{"compound": "the reaction Ru(C6H6)(chd)* + O* → Ru(cyclo[CH2CHCHCHCHCH])(C6H6)* + OH* on Ru(10-11)", "system": "chd: 1,3-cyclohexadiene", "method": "r²SCAN+rVV10//rev-vdW-DF2", "remark": "the same calculation in rev-vdW-DF2 missed its lab check", "ETS − EIS, with the reactants adsorbed separately as the initial state [eV]": 2.33}
{"compound": "a Ge dangling bond (backed by three Ge) near the interface of GeO2 on Ge(001)", "system": "1.5 Å into the Ge from interface 2, total charge 0, reaction: Ge• + NH3 → Ge-NH2 + H", "method": "RPBE", "remark": "one path at one site in one model; the bonds that change differ from those named; the released atom ends up bonded, not free; not checked against measurements", "energy of the transition state with respect to the neutral dangling bond plus free NH₃ [eV]": 2.28}
{"compound": "excess Mn atom in non-crystalline Si₂N₂O", "system": "charge state 0, averaged over cells", "method": "r²SCAN+rVV10 on r²SCAN geometries", "remark": "not checked against measurements; a learned potential made the glass; charge or spin leaves the guest in some cells; an electronic state is unsure; the guest binds to a flaw of the glass in some cells; the glass settles at the lowest site, which raises the barrier", "energy barrier to migrate 10 Å from the most stable site [eV]": 3.01}
{"compound": "α-cristobalite SiO2(101) with 4.9 single silanols per nm²", "system": "O atom (in C4H10AlO3; bonded to 2 O) of the adsorbed product of the step O-AlEt2* + O3 → O-AlEt(OOOEt)* (earlier: AlEt3 monomer binds at O-H and loses Et as C2H6), coverage 0.61 per nm²", "method": "r²SCAN ΔSCF on r²SCAN+rVV10 geometries", "remark": "not checked against measurements; the product may have lower forms", "initial-state part of the O 1s shift (relative to O bonded to 2 O in gaseous O3) [eV]": -5.18}
{"compound": "cubic MgO", "space_group": "Fm-3m, no. 225", "system": "Ni-on-Mg substitution, spin-polarized, total moment 1 μB at charge state +1 and 2 μB at charge state 0", "method": "DD-r²SCAN", "remark": "the carrier changes its orbital on the way; from an extrapolated curve; such barriers missed their lab check, and real ones can be far lower", "classical activation energy for hole capture at charge 0, from the CC diagram [eV]": 0.00}
{"compound": "anatase TiO2", "space_group": "I41/amd", "system": "Al on Ti's site, net spin 1 μB at charge 0 and 0 μB at charge -1", "method": "DD-r²SCAN", "remark": "the same atoms are lower as another defect; from an extrapolated curve; such values missed their lab check", "lattice relaxation energy in charge state 0, starting from the relaxed structure of charge state -1 [eV]": 1.20, "Huang–Rhys factor in charge state 0, starting from the geometry of charge state -1": 25}
{"compound": "hydroxylated bixbyite Y2O3(111), with 3.1 bridging OH per nm²", "system": "band of the O-H stretch of OH bonded to three Y (one mode per cell) at the reacting site before the step O-H* + SiMe3(NMe2) → O-SiMe3* + HNMe2, 1.9 nm² cell", "method": "r²SCAN+rVV10", "remark": "such values missed their lab check in r2SCAN+rVV10", "harm. freq. [cm⁻¹]": 3807, "Morse-corrected vibrational frequency [cm⁻¹]": 3619, "harmonic frequency with H replaced by D [cm⁻¹]": 2771}
{"compound": "initially bare Ag(100), after adsorbing 18.1 F per nm²", "system": "1.33 nm² cell", "method": "r²SCAN+rVV10", "remark": "a rebuilt layer, which a real surface needn't reach", "back-bond scission count per cell": 104}
{"compound": "an extra O atom in amorphous Zr41Si11N48", "system": "in one cell, at the highest saddle of the easiest endless path, with nearby atoms Zr 2.01, Zr 2.04, Zr 2.14 Å away, without zero-point energy", "method": "PBEsol on rescaled r²SCAN geometries", "remark": "not checked against measurements; the glass itself settled at a site, which makes this unsure; a most stable site has a host atom moved to another place, and a lower one may have been missed; for H in metallic glasses such barriers are mostly above the measured ones; a learned potential made the glass", "energy barrier to diffusion E_diff [eV]": 2.73}
{"compound": "hexagonal Co", "space_group": "P6₃/mmc, no. 194", "system": "self-supporting film (orientation (0001), thickness 2.38 nm), 12-atomic-layer-thick film", "method": "PBEsol", "DOS at EF [states/(eV atom)]": 0.774}
{"compound": "HfO₂ (polar orthorhombic, Pca2_1) co-doped with Al on 6.25% and Gd on 6.25% of cation sites, with charge-compensating vacancies on 3.12% of the O sublattice", "system": "unstressed, one Hf₂₈Al₂Gd₂O₆₂ special quasi-random structure, single-domain, long axis labelled 1, positive 3 along the polarization relative to the fluorite parent phase", "method": "PBEsol", "remark": "not checked against measurements; the polar phase is strongly distorted; uncertain, as one strain is very soft; functionals disagree widely", "piezoelectric tensor component d33 [pm/V]": 4.8}
{"compound": "1H-WSe₂ monolayer (free-standing) with two nearest-possible Se vacancies on opposite faces, plus one S atom", "system": "saddle-point configuration for penetration", "method": "rev-vdW-DF2 on r²SCAN+rVV10 geometries", "remark": "bonds of the sheet break open", "net spin moment [Bohr magnetons]": 2}
{"compound": "Ge dangling bond (backed by two Si and one Ge) with N in place of the Ge near the interface of SiO2 on relaxed Si0.25Ge0.75(001)", "system": "at a depth of 1.4 Å in the Si₀.₂₅Ge₀.₇₅ from interface 1", "method": "HSE06", "remark": "one site in one model; this method missed its lab check", "isotropic hyperfine coupling constant A_iso of the 73Ge nucleus with the most spin density, charge state -1 [MHz]": -336.6}
{"compound": "amorphous In-Ga-O with In:Ga = 1:1", "system": "O atom (neighbours Ga at 1.84 Å (which has 4 O), Ga at 1.84 Å (4 O), In at 2.16 Å (6 O); 3.86 Å from the defect) at an O vacancy (charge 0; the missing O was bonded to 1 In and 2 Ga; nearest metals Ga at 1.4 Å, In at 1.9 Å, Ga at 2.2 Å, In at 3.6 Å and Ga at 3.7 Å), spectral broadening 1 eV, measured ZnO peak used as the energy calibration standard", "method": "r²SCAN with half a core hole", "remark": "such values missed their lab check; a learned potential made the glass", "oxygen K-edge XAS onset (0.25 Mb cross-section threshold) [eV]": 532.23, "spectral centroid Ec of the oxygen K-edge absorption in the range 528 to 548 eV [eV]": 539.39, "energy position of peak 1 of 4 in the O K-edge X-ray absorption near-edge structure [eV]": 534.0, "photon energy of O K-edge absorption peak 2 of 4 [eV]": 537.5, "energy of the 3rd of 4 peaks in the O K-edge XAS spectrum [eV]": 541.8, "energy position of peak 4 of 4 in the O K-edge X-ray absorption near-edge structure [eV]": 546.2}
{"compound": "β-SiC", "system": "defect pair of a missing Si atom and C on the Si site, 3C polytype, charge -1, spin 3/2, about Cs symmetry, nucleus: C with 1 C at 1.57 Å and 2 Si at 1.89 Å, with the most spin", "method": "HSE06", "carbon-13 contact hyperfine coupling [MHz]": 44.3, "dipolar ¹³C hyperfine coupling constant T (A∥ = a_iso + 2T) [MHz]": 21.6, "integrated spin magnetization in the atom's Voronoi volume [electrons]": 0.718, "net s-electron spin within the atom's projector augmented-wave sphere [electrons]": 0.031, "p-projected spin magnetization within the atom's PAW sphere [electrons]": 0.367}
{"compound": "amorphous In-Zn oxide (In:Zn = 5:1)", "system": "In atom (bonded to 5 O and 1 H; to 6 O without the defect; 2.20 Å from the defect) at an O vacancy holding one H (charge +1; as H on metal; the missing O was bonded to 3 In; nearest metals In at 2.0 Å, In at 2.3 Å, In at 2.3 Å, Zn at 3.0 Å and In at 3.4 Å)", "method": "r2SCAN", "remark": "not checked against measurements; a learned potential made the glass; without the cell's charged background, about 0.2 eV higher per unit of positive charge; with the core hole its sign may differ", "initial-state In 1s core-level shift (CLS) from the mean In binding energy in the defect-free film [eV]": 0.55, "initial-state In 1s core-level binding energy shift relative to the same atom in the defect-free structure [eV]": 0.59}
{"compound": "cubic AlOs", "space_group": "Pm-3m, no. 221", "system": "Sb diffusion by exchange with a vacancy, on the Al sublattice, in a pair with one Al vacancy", "method": "r2SCAN", "QB(Sb, TS) from Bader charge analysis [e]": 0.69, "μ(Sb) at the transition state [Bohr magnetons]": 0, "transition-state relaxation volume [Å³]": 7.7, "minimum Sb-Os distance at the transition state [Å]": 2.61, "minimum Sb-Al distance at the transition state [Å]": 3.03}
{"compound": "tungsten (110) surface with a half-monolayer (2×1) oxygen overlayer in threefold hollow sites, after adsorption of 10.6 chlorine atoms per square nanometer", "system": "reaction Cl(g) → Cl(surface), 1.13 nm² surface cell", "method": "RPBE//r²SCAN+rVV10", "remark": "r2SCAN+rVV10 missed its lab check; a rebuilt layer, which a real surface needn't reach", "average reaction energy from zero to this coverage [eV]": -2.38}
{"compound": "GeS₂ glass", "system": "one N2 molecule, at the limiting aperture of a single model cell, centered 2.48 Å from the closest atom of the undeformed glass, with a nearest contact of 2.76 Å from diffusant N to network S", "method": "r²SCAN on r²SCAN+rVV10 geometries", "remark": "not checked against measurements; a learned potential made the glass; one of the path's saddles is unconfirmed, so the barrier may be too low", "bottleneck energy of the easiest permeation path through the glass, relative to the permeant in vacuum [eV]": 0.75, "migration energy Em (deepest site to the peak of the lowest-barrier path across the glass) [eV]": 0.73}
{"compound": "ZrSiO4", "space_group": "I41/amd", "system": "La on Zr's site, charge 0, spin 1/2, about C1 symmetry, nucleus: Si with 4 O at 1.59 to 1.65 Å, 1.65 Å from the atom with the most spin", "method": "r²SCAN on HSE06 geometries", "remark": "the defect's images may have set the spin's place", "integrated spin magnetization in the atom's Voronoi volume [electrons]": -0.009}
{"compound": "single Sc atom on unsupported 1H-phase WS₂ monolayer with a W vacancy and three of the S atoms bonded to it also missing, cut from the upper face", "system": "adatom binding site reached from the lower side", "method": "r²SCAN+rVV10", "QB(Sc) [e]": 1.60, "Hirshfeld magnetic moment of Sc [Bohr magnetons]": 0.01, "net magnetic moment (spin) [Bohr magnetons]": 1, "closest Sc–S distance [Å]": 2.38, "closest Sc–W distance [Å]": 2.90}
{"compound": "hexagonal Ti₅Si₃", "space_group": "P6₃/mcm, no. 193", "system": "structure type Mn₅Si₃, tensile axis ∥ [0001], other σij = 0", "method": "r2SCAN", "remark": "run without spin, though a magnetic state lies lower at the highest stress", "Cauchy stress at 1% tensile strain [GPa]": 2.61, "Cauchy stress at 2.5% tensile strain [GPa]": 6.25, "Cauchy stress at 5% tensile strain [GPa]": 11.6, "Cauchy stress at 7.5% tensile strain [GPa]": 15.9}
{"compound": "amorphous In-Ga-O with In:Ga = 3:1", "system": "O atom (neighbours Ga at 1.86 Å (which has 4 O), In at 2.23 Å (5 O), In at 2.26 Å (6 O), In at 2.59 Å (6 O); 2.4 Å from the defect) at an O vacancy (charge +2; the missing O was bonded to 3 In and 1 Ga; nearest metals In at 1.9 Å, In at 2.2 Å, Ga at 2.4 Å, In at 2.6 Å and In at 3.3 Å)", "method": "r²SCAN with half a core hole", "remark": "such values missed their lab check; a learned potential made the glass", "shift in the O K-edge absorption threshold with respect to the same atom without the defect [eV]": -0.53, "O K-edge absorption centroid shift relative to the same atom without the defect [eV]": -0.81}
{"compound": "elementary step SiI₂OH* + * → SiI₂* + OH* on Si-terminated Mo₅Si₃(110)", "method": "harmonic transition-state theory on rev-vdW-DF2", "remark": "this method missed its lab check on barriers", "log₁₀ of the forward rate constant kf (s⁻¹) at 200 °C": 7.4, "log₁₀ of the forward rate constant kf (s⁻¹) at 300 °C": 8.4, "log₁₀ of the forward rate constant kf (s⁻¹) at 400 °C": 9.1, "300 °C reverse rate constant per site at unit coverages, log10(k/s⁻¹)": 7.4}